{"formula": "amorphous InGaZnO4 quenched at 270 K/ps", "case": "O atom (neighbours Ga at 2.04 Å (which has 5 O), In at 2.08 Å (5 O), Zn at 2.17 Å (5 O), In at 2.21 Å (5 O); 3.84 Å from the defect) at an O vacancy holding one H (charge +1; as H on metal; the missing O was bonded to 2 In and 1 Ga; nearest metals Ga at 1.9 Å, In at 2.3 Å, In at 2.6 Å, Zn at 2.8 Å and In at 3.1 Å)", "xc": "LAK on r2SCAN geometries", "remark": "such values missed their lab check; a learned potential made the glass", "¹⁷O quadrupole coupling constant (C_Q) [MHz]": -1.94, "EFG tensor asymmetry": 0.81}
{"formula": "a-In–Ga–Zn–O with cation ratio In:Ga:Zn = 1:3:6", "case": "O atom (bonded to 1 Ga and 2 Zn; 3.35 Å from the defect) at interstitial H (charge -1; as a hydroxyl; nearest metals Zn at 2.3 Å, Zn at 2.4 Å, Ga at 2.4 Å, Zn at 2.7 Å and Zn at 2.9 Å)", "xc": "LAK on r2SCAN geometries", "remark": "such values missed their lab check; a learned potential made the glass; metals trap two of the electrons, and in HSE06 such forms are almost never as stable as charge +1", "¹⁷O quadrupole coupling constant (C_Q) [MHz]": 4.50}